Computed values

| Compound | System | Method | Remark | Result |
|---|---|---|---|---|
| InGaZnO₄ quenched into the amorphous state at 3 K ps⁻¹ | O atom (bonded to 2 Ga and 1 Zn at 1.83 to 2.00 Å), defect-free, melt-quenched sample 1 | r2SCAN with semicore states | such values missed their lab check; a learned potential made the glass | ¹⁷O quadrupole coupling C_Q (eQV_zz/h) 5.13 MHz |
| a-InGaZnO (In:Ga:Zn = 5:1:3) | O atom (bonded to 3 In and 1 Zn; 2.94 Å from the defect) at an O vacancy holding two H (charge +2; as one H on metal and a hydroxyl; the missing O was bonded to 2 In and 1 Zn; nearest metals In at 2.0 Å, In at 2.1 Å, Zn at 2.3 Å, In at 3.2 Å and Zn at 3.3 Å) | HSE06 on r2SCAN geometries | such values missed their lab check; a learned potential made the glass | ¹⁷O quadrupole coupling C_Q (eQV_zz/h) 1.91 MHz |
| m-ZrO₂ (010) slab in vacuum (P21/c, 6 cation layers) | O → NH substitution, 2 per 27 Å² on each side | r2SCAN+rVV10 | not checked against measurements | magnitude of the lateral cation–anion polar displacement at the film's mid-thickness 0.034 Å; magnitude of the cation off-centring relative to the anions, perpendicular to the surface, at the centre of the film 0.000 Å |
| the gas-phase dissociative electron attachment e⁻ + W(NtBu)2(NMe2)2 → W(NtBu)2(NMe2) + NMe2⁻ | - | B2GP-PLYP-D3(BJ)//ωB97X-D3(BJ) | not checked against measurements | minimum energy thermochemically required for the reaction at 0 K 3.42 eV |
| amorphous In-Zn mixed oxide with a molar In-to-Zn ratio of 1:1 | O atom (bonded to 3 In and 1 Zn; 2.43 Å from the defect) at interstitial H (charge -1; as H on metal; nearest metals In at 1.8 Å, In at 2.0 Å, In at 2.9 Å, In at 2.9 Å and In at 3.0 Å) | r2SCAN | such values missed their lab check; a learned potential made the glass; usually not the lowest form at this charge; the sign means little, as η is near 1 | ¹⁷O quadrupole coupling C_Q (eQV_zz/h) -1.48 MHz; asymmetry ηQ of the quadrupole coupling tensor 0.92 |
| a-InGaZnO (In:Ga:Zn = 2:1:1) | O atom (bonded to 1 In and 2 Ga; 2.75 Å from the defect) at interstitial H (charge +1; as a hydroxyl; nearest metals Zn at 2.3 Å, Zn at 2.3 Å, In at 2.6 Å, Ga at 2.8 Å and In at 3.0 Å) | r2SCAN | not checked against measurements; a learned potential made the glass; without the cell's charged background, about 0.2 eV higher per unit of positive charge; with the core hole its sign may differ | O 1s binding energy shift without final-state effects, relative to the O average in the defect-free film -0.13 eV; initial-state chemical shift of the O 1s XPS binding energy from the same atom's defect-free value 0.03 eV |
| a C vacancy near the interface of SiO2 on 4H-SiC(11-20) | 3.8 Å into the 4H-SiC from interface 1, at a site bonded to 4 Si | HSE06 | one site in one model; this method missed its lab check | optical charge-transition level from charge +2 to +1, relative to the 4H-SiC VBM 1.96 eV; relaxation energy after the vertical transition from charge +2 to +1 0.45 eV; optical charge-transition level from charge +1 to +2, relative to the 4H-SiC VBM 0.86 eV; relaxation energy after the vertical transition from charge +1 to +2 0.65 eV; mass-weighted distortion ΔQ (+2/+1) 1.9 amu^½ Å |
| freestanding (0001)-oriented film of wurtzite AlN (P63mc, 6 cation layers thick) | (2×2) surface cell, OH⁻ on the positive face and H⁺ on the negative face, 3 of each added per 33 Å² | r2SCAN+rVV10 | the same calculation in HSE06 missed its lab check; sensitive to the arrangement of H; the k-mesh can miss a band edge | IE from the bulk valence band edge (P⁺ face) 5.87 eV; bulk-based ionization potential (IP) of the negative polar face 4.26 eV |
| In-for-Ta substitution in amorphous Ta₂N | site-averaged | PBEsol on r2SCAN geometries | not checked against measurements; a learned potential made the glass | substitution energy with bulk In and bulk Ta as reference states 2.31 eV |
| a-InGaZnO (In:Ga:Zn = 4:2:3) | H atom (neighbours In at 1.87 Å (which has 5 O), In at 1.93 Å (5 O); nearest O at 2.35 and 2.52 Å) at interstitial H (charge -1; as H on metal; nearest metals In at 1.9 Å, In at 1.9 Å, Ga at 2.8 Å, Ga at 2.9 Å and In at 3.2 Å) | LAK on r2SCAN geometries | such values missed their lab check, which had only other elements; a learned potential made the glass; usually not the lowest form at this charge | electric quadrupole coupling constant C_Q of the ²H nucleus 0.074 MHz; asymmetry ηQ of the quadrupole coupling tensor 0.06 |
| NiAl(110) (clean surface) | HfCl4 adsorbed on a full inhibitor layer of aniline (bound by aniline → C6H6N* + ½ H2; 4.3 per nm²), less one molecule per cell,, lateral cell area: 0.92 nm² | r2SCAN+rVV10 | - | closest Cl···H contact, Cl of the molecule to H of an inhibitor 2.29 Å; closest Hf···C contact, Hf of the molecule to C of an inhibitor 2.81 Å; z-position of the precursor Hf relative to the top heavy atom of the undisturbed layer 0.1 Å; Bader charge of the adsorbate -0.08 e |
| interstitial fluorine in amorphous indium zinc oxide (In:Zn = 2:1) | site where it relaxes to a fluoride ion in charge state -1, d(F–Zn) = 2.05, 2.34 Å, d(F–In) = 2.25 Å, EF = E_CBM, μ_F = ½E(F₂) | r2SCAN | a learned potential made the glass; not checked against measurements; one site in one model | E_f (q = -1) -2.93 eV |